compound & symmetry & theory & result \\
\hline
Ba$_2$SrSn$_2$ & P4/mbm, no. 127 & r²SCAN & Ba 5d PDOS at E$_F$ (states/eV/Ba atom) 0.69; Sr 4d PDOS at E$_F$ (states/eV/Sr atom) 0.55; Sn 5s PDOS at E$_F$ (states/eV/Sn atom) 0.007; Sn 5p PDOS at E$_F$ (states/eV/Sn atom) 0.95 \\
W$_2$MnFe$_3$ & P6$_3$/mmc, no. 194 & r²SCAN & W 5d PDOS at E$_F$ (states/eV/W atom) 0.66; Mn 3d PDOS at E$_F$ (states/eV/Mn atom) 0.54; Fe 3d PDOS at E$_F$ (states/eV/Fe atom) 0.79 \\
SrPt$_2$ZnAl & I$\bar{4}$m2, no. 119 & r²SCAN & Sr 4d PDOS at E$_F$ (states/eV/Sr atom) 0.34; Pt 5d PDOS at E$_F$ (states/eV/Pt atom) 0.22; Zn 3d PDOS at E$_F$ (states/eV/Zn atom) 0.009; Al 3p PDOS at E$_F$ (states/eV/Al atom) 0.53 \\
La$_2$Pt$_4$In$_3$ & Cmce, no. 64 & r²SCAN & La 5d PDOS at E$_F$ (states/eV/La atom) 0.62; La 4f PDOS at E$_F$ (states/eV/La atom) 0.078; Pt 5d PDOS at E$_F$ (states/eV/Pt atom) 0.29; In 5s PDOS at E$_F$ (states/eV/In atom) 0.047; In 5p PDOS at E$_F$ (states/eV/In atom) 0.43 \\
Mg4Pt5In & P4/mmm & r²SCAN & Pt 5d PDOS at E$_F$ (states/eV/Pt atom) 0.18; In 5s PDOS at E$_F$ (states/eV/In atom) 0.038; In 5p PDOS at E$_F$ (states/eV/In atom) 0.29 \\
Ag$_3$AsSe$_4$ & I$\bar{4}$2m, no. 121 & r2SCAN+rVV10 & Ag 4d PDOS at E$_F$ (states/eV/Ag atom) 0.002; As 4s PDOS at E$_F$ (states/eV/As atom) 0.00; As 4p PDOS at E$_F$ (states/eV/As atom) 0.00; Se 4p PDOS at E$_F$ (states/eV/Se atom) 0.004 \\
CaYPd$_2$Si$_4$ & Amm2, no. 38 & r²SCAN & Ca 3d PDOS at E$_F$ (states/eV/Ca atom) 0.26; Y 4d PDOS at E$_F$ (states/eV/Y atom) 0.55; Pd 4d PDOS at E$_F$ (states/eV/Pd atom) 0.17; Si 3p PDOS at E$_F$ (states/eV/Si atom) 0.27 \\
Zr$_4$Rh & I4/m, no. 87 & r²SCAN & Zr 4d PDOS at E$_F$ (states/eV/Zr atom) 1.00; Rh 4d PDOS at E$_F$ (states/eV/Rh atom) 0.37 \\